* free-standing (111) slab of polar orthorhombic (Pca21) ZrO2 with 5 cation layers, polar axis along c, 3 H2O adsorbed on each surface and 1 H⁺ transferred from the positive to the negative surface per 46 Å² cell: one-shot HSE06 on r²SCAN+rVV10 orbitals and geometries (remark: not checked against measurements; sensitive to the arrangement of H; the k-mesh can miss a band edge) electron affinity from the bulk CBM at the positive polar surface 0.96 eV, electron affinity from the bulk CBM at the negative polar surface 1.38 eV
* free-standing (101) slab of polar orthorhombic (Pca21) Hf0.5Zr0.5O2 with 8 cation layers, +3% in-plane biaxial strain, no adsorbates, polar axis along [001], Hf and Zr on alternating planes: one-shot HSE06 on r²SCAN+rVV10 orbitals and geometries (remark: not checked against measurements; it may have no barrier to the lower form; only metastable; the k-mesh can miss a band edge) electron affinity from the bulk CBM at the positive polar surface 0.94 eV, electron affinity from the bulk CBM at the negative polar surface 2.02 eV
* freestanding HfO2 membrane with (211) faces and 5 cation layers, derived from the antipolar orthorhombic Pbca polymorph, Miller indices based on a 10.0 × 5.2 × 5.0 Å unit cell, relaxed in-plane lattice constants, areas taken before relaxation, unpassivated: one-shot HSE06 on r²SCAN+rVV10 orbitals and geometries (remark: not checked against measurements; the k-mesh can miss a band edge) electron affinity (EA) based on the bulk conduction band edge, averaged over the top and bottom surfaces 2.26 eV
* (100) slab in vacuum with 10 cation layers cleaved from bulk α-PbO2-type TiO2 (space group Pbcn), indices based on a 4.5 × 5.5 × 4.9 Å unit cell, bare surfaces: one-shot HSE06 on r²SCAN+rVV10 orbitals and geometries (remark: not checked against measurements; one-shot gaps come out too wide in this compound; the k-mesh can miss a band edge) mean of the top- and bottom-surface EAs 4.23 eV, computed energy band gap (counting any surface states) 4.63 eV